Calculated properties

AgCu5Sn2 (Amm2, #38), Au at the Cu position (site 1 of 3), 10% Au; PBE; density of states within about 0.4 eV of the Fermi energy 0.273 states/eV per atom
ZrWAlC (P-6m2, #187), Ta at the Zr position, 1 in 8; r2SCAN; density of states within about 0.4 eV of the Fermi energy 0.468 states/eV per atom
Ti2Nb2C3N (I4/mmm, #139); PBEsol; density of states within about 0.4 eV of the Fermi energy 0.325 states/eV per atom; formation energy referenced to the P4/mmm phases of TiNbN2 and TiNbC2 -36.90 meV atom⁻¹
ordered InSe0.75S0.25 (Pm-3m, #221); r2SCAN; density of states within about 0.4 eV of the Fermi energy 0.434 states/eV per atom; ω_max(Γ) of the simulation cell 152.1 1/cm; formation energy referenced to the Fm-3m phases of InSe and InS 7.006 meV atom⁻¹